Simulation summary

| Crystal | Space group | Case | Method | Result |
|---|---|---|---|---|
| Zr2VTe6 (zirconium vanadium telluride) | - | neutral Va_Te (next to 3 Zr) in a sheet, calculated in a cell of 27 atoms | TM | density of states within about 0.4 eV of the Fermi level 0.467 states/eV per atom; spin polarisation near the Fermi level 30.56 %; largest spin moment on one atom 1.676 μB |
| MgPt5As (magnesium platinum arsenide) | #123 | Cd_Mg, 1/4 substitution | OFR2 | density of states within about 0.4 eV of the Fermi level 0.443 states/eV per atom |
| Sc4CBiPb | Cmcm | - | DFT-HSE06 | density of states within about 0.4 eV of the Fermi level 0.516 states/eV per atom; energy of mixing from Sc4CPb2 and Sc4CBi2 in the I4/mmm structure -5.194 meV/atom |
| Heusler InMgNi2 | #225 | Sn_Mg, 1/8 substitution | DFT (LDA) | density of states within about 0.4 eV of the Fermi level 0.584 states/eV per atom |
| Ru-Cu-Al compound RuCu3Al8 | #221 | Pd_Cu, 1/6 substitution | rev-vdW-DF2 | density of states within about 0.4 eV of the Fermi level 0.418 states/eV per atom |
| TaZn3 | P4/mmm | - | HISS | density of states within about 0.4 eV of the Fermi level 0.188 states/eV per atom |
| Mo-Mn-Cr-Fe compound Mo2Mn2CrFe | #12 | - | MS2 | density of states within about 0.4 eV of the Fermi level 1.183 states/eV per atom |
| Cu-Pd-Ag compound CuPd7Ag10 | #2 | close dopant pair | HISS | density of states within about 0.4 eV of the Fermi level 0.202 states/eV per atom |
| SrPt5Sb (strontium platinum antimonide) | #2 | neutral Sb_Pt (site 2 of 5), calculated in a cell of 42 atoms | v2-sregTM | density of states within about 0.4 eV of the Fermi level 0.591 states/eV per atom |
| Ti-Nb-Sn compound Ti2NbSn | #131 | Ge_Sn, 1/8 substitution | DFT-r2SCAN | density of states within about 0.4 eV of the Fermi level 1.280 states/eV per atom |
| Hf-Zr-Al compound Hf2Zr2Al3 | #65 | neutral Va_Hf, calculated in a cell of 28 atoms | DFT-r2SCAN | density of states within about 0.4 eV of the Fermi level 0.651 states/eV per atom |
| F4FeMn3Se4 | #156 | - | rev-vdW-DF2 | density of states within about 0.4 eV of the Fermi level 0.647 states/eV per atom; spin polarisation near the Fermi level 7.08 %; largest spin moment on one atom 3.771 μB |